DFT results

## trigonal Hf₃PtSe₈ (hafnium platinum selenide) (P-3m1)
DFT-LDA results
remark: doubtful: it includes the strain energy of another functional's geometry
formation energy: -1.08 eV per atom

## hexagonal Zr-Au-Zn compound ZrAuZn (P6₃/mmc)
GGA-PBEsol results
volume: 17.1 Å³ per atom

## orthorhombic Nb-Ti-Mo compound NbTiMo₂ (Imm2), in the NbWMo₂ lattice
r²SCAN results
mean distance to the nearest neighbour: 2.703 Å
mean distance from the Ti site to its 8 nearest neighbours: 2.795 Å

## monoclinic Mg₂Hg₂ZnS₅ (magnesium mercury zinc sulfide) (Cm)
PET-OMat-S (machine-learned potential) results
formation energy: -0.77 eV per atom

## hexagonal AgCuGa₂O₄ (silver copper gallium oxide) (P-6m2), at 4.5 GPa
MACE-MPA-0 (machine-learned potential) results
remark: without LO-TO splitting
highest zone-center phonon: 687 cm⁻¹

## tetragonal TaRu₃Ge₂ (tantalum ruthenium germanide) (P4/mmm), uniaxial strain ∥ [001]: -0.8%
r²SCAN results
volume: 14.2 Å³ per atom

## tetragonal Mg-Cu-Ga compound Mg₄CuGa (I422)
AM05 results
density of states within about 0.2 eV of the Fermi level: 0.383 states/eV per atom

## orthorhombic Cd₃Mg₂S₄Se (Imm2), +1.5% biaxial strain in (001), no Poisson relaxation
GGA-PBEsol results
static dielectric constant: 8.9